DFT results

We ran PET-MAD-S 1.6 (machine-learned potential) on GaAl3As2P2 (P3m1) and found that its lowest ω_opt(Γ) (< 0 if imaginary) is 58.72 1/cm. When Rb4AuBr3 (Cmmm, No. 65) (using the Cs4AuBr3 cell parameters) is calculated with HSE06, the lowest ω_opt(Γ) (< 0 if imaginary) is 27.50 1/cm. When In5Cu (P-3m1, No. 164) is calculated with HSE06, the lowest ω_opt(Γ) (< 0 if imaginary) is 12.99 1/cm. We ran HSE06+D3 on ICl3 (P-1) (at 6 GPa) and found that its lowest ω_opt(Γ) (< 0 if imaginary) is 65.70 1/cm. We ran rVV10 on SnGe4Se4Te (R3m) and found that its lowest ω_opt(Γ) (< 0 if imaginary) is 33.91 1/cm. When Co4CuAgAl2 (Cmmm, No. 65) ((001) plane strained biaxially by +4.5%, remaining dimensions unchanged) is calculated with PBEsol, the lowest ω_opt(Γ) (< 0 if imaginary) is -44.54 1/cm. We ran PET-OMat-S+D3(BJ) (machine-learned potential) on Bi3AsS3Te3 (Pm, No. 6) (using the Bi3SbS3Te3 cell parameters) and found that its lowest ω_opt(Γ) (< 0 if imaginary) is -109.5 1/cm. When α-quartz GeO2 (P3121, No. 152) ((0001)-plane biaxial strain: +1.5%) is calculated with LDA, the lowest ω_opt(Γ) (< 0 if imaginary) is 115.1 1/cm.